Computed values

According to PBEsol, the band of the umbrella of CH3 bonded to O (one mode per cell) at the reacting site after the step O-H* + Hf(MeCp)2Me(OMe) → O-Hf(MeCp)Me(OMe)* + MeCpH on α-cristobalite SiO2(101) surface with 4.9 single silanol groups per nm² (1.6 nm² per periodic cell) (remark: such values missed their lab check in r2SCAN+rVV10; the product may have lower forms) has a harmonic wavenumber of 1402 cm⁻¹.